Crystal & Case & Theory & Remark & Transition level above valence band of 4H-SiC (-3/-4) [eV] \\
\hline
Si vacancy near the interface of nitrided SiO2 on the polar faces of 4H-SiC & 1.3 Å into the 4H-SiC from interface 2, the C face, (000-1), of 4H-SiC against nitrided SiO2, at a site bonded to 2 C + 2 N & r2SCAN meta-GGA & one site in one model; one charge is only metastable; the same calculation in HSE06 missed its lab check & 3.56 \\